formula	symmetry	system	functional	result
W2NbTa	Pmmm	biaxial ε_∥ = +3%, (001) plane	SG4	density of states within about 0.2 eV of the Fermi level 0.680 states/eV per atom; mean Fermi velocity 6.671 10⁵ m/s; energy relative to the unstrained cell 27.32 meV/atom; mean in-plane stress, positive in tension 9.271 GPa
GaAl4N5	I4/m	-	PBEsol	volume 9 Å³ per atom
Mo3Ru3Co2	Pmm2	-	PBEsol	volume 13 Å³ per atom
MoCa2O5	C2	-	r2SCAN	mean electron effective mass 3.39 electron masses